Simulation summary

PBEsol predicts that Si: the Si(001) surface with 1 N, 1 O and 1 Si added, structure 10b2c8 has a ΔE vs. initial structure of 0.22 eV.